Computed values

r2SCAN meta-GGA run on Os₃As₄Te₂ [P2₁/c] finished: volume = 19.1 Å³ per atom
HSE06+D3 run on Li₄NbS₂Cl₃ [P6̄m2] finished: volume = 14.9 Å³ per atom
r2SCAN meta-GGA run on CrPSe₃ [C2/m] finished: volume = 24.1 Å³ per atom
r2SCAN meta-GGA run on LiMgAlF6 [P-31c] finished: volume = 9.8 Å³ per atom